Formula & Space group & System & Method & Remark & Result \\
\hline
HfSi & Pm$\bar{3}$m, cubic & - & DFT-PBEsol & doubtful & mean Fermi velocity 3.143 10⁵ m/s \\
L12 AlZr$_3$ & - & - & DFT-r2SCAN & doubtful & mean Fermi velocity 3.250 10⁵ m/s \\
Al & - & - & DFT-PBE & doubtful & mean Fermi velocity 14.40 10⁵ m/s \\
TiMoN2 & P-3m1 & on the lattice of ZrMoN2 & PBEsol+SOC & - & mean Fermi velocity 3.216 10⁵ m/s \\
AsBiGaIn & P3m1, trigonal & - & DFT-PBE & - & mean Fermi velocity 3.218 10⁵ m/s \\
Si$_2$TaV & Cmmm, orthorhombic & - & DFT (LDA) & - & mean Fermi velocity 5.114 10⁵ m/s \\
In2AuSn & P3m1 & - & DFT-PBEsol & doubtful & mean Fermi velocity 8.809 10⁵ m/s \\
Fe$_3$Mn & P$\bar{6}$m2, hexagonal & - & DFT (LDA) & doubtful & mean Fermi velocity 3.324 10⁵ m/s \\
L12 Ni$_3$Pt & - & at 6 GPa & DFT-PBE & doubtful & mean Fermi velocity 2.307 10⁵ m/s \\
L12 Cu$_3$Pt & - & - & WC & doubtful & mean Fermi velocity 5.214 10⁵ m/s \\
Ge$_2$Ni & P$\bar{3}$m1, trigonal & - & DFT-PBE & doubtful & mean Fermi velocity 8.258 10⁵ m/s \\
AlSb & P4/mmm & on the lattice of GaSb & DFT-r2SCAN & doubtful & mean Fermi velocity 10.20 10⁵ m/s \\
Ge$_2$HfSi & R3m, rhombohedral & - & LDA+SOC & - & mean Fermi velocity 2.064 10⁵ m/s \\
CrN$_2$Zr & P$\bar{6}$m2, hexagonal & - & DFT-PBE & doubtful & mean Fermi velocity 2.812 10⁵ m/s; spin polarisation near the Fermi level 41.59 % \\
GaMg$_2$Tl & F$\bar{4}$3m, cubic & - & DFT-r2SCAN & doubtful & mean Fermi velocity 10.36 10⁵ m/s \\
WC & P63mc & - & DFT-PBEsol & doubtful & mean Fermi velocity 3.443 10⁵ m/s \\
Nb$_2$W & P$\bar{3}$m1, trigonal & +1% biaxial strain in the (0001) plane & DFT-r2SCAN & doubtful & mean Fermi velocity 4.897 10⁵ m/s \\
N$_2$VZr & P$\bar{6}$m2, hexagonal & on the lattice of ZrTiN2 & AM05 & doubtful & mean Fermi velocity 2.909 10⁵ m/s \\
CoNiRu$_2$ & P4/mmm, tetragonal & on the lattice of Fe2CoNi & rSCAN & doubtful & mean Fermi velocity 4.520 10⁵ m/s \\
Cu3Au-type Cu$_3$Pd & - & on the lattice of AuCu3 & DFT-PBEsol & doubtful & mean Fermi velocity 6.205 10⁵ m/s \\
AgIn & P3m1, trigonal & +0.8% uniaxial strain along [0001] & revPBE & - & mean Fermi velocity 9.357 10⁵ m/s \\
BaPdO2 & P4/mmm & - & DFT-PBEsol & - & mean Fermi velocity 2.745 10⁵ m/s; shear modulus (Hill average) 59.76 GPa; Young's modulus (Hill average) 152.7 GPa; elastic constant C11 254.6 GPa; elastic constant C12 102.0 GPa; elastic constant C13 58.17 GPa \\
AgBiSe2 & P4/mmm & - & DFT-PBEsol & doubtful & mean Fermi velocity 3.910 10⁵ m/s \\
CdI2-type GeSe$_2$ & - & on the lattice of SnSe2 & rev-vdW-DF2 & - & mean Fermi velocity 3.139 10⁵ m/s \\